Computed values

* AlCl3 [#148], neutral Li interstitial defect (Li_i), 32-atom host supercell: DFT (LDA) (remark: doubtful) total magnetic moment per cell 0.003 Bohr magnetons, maximum site-projected spin moment 0.000 Bohr magnetons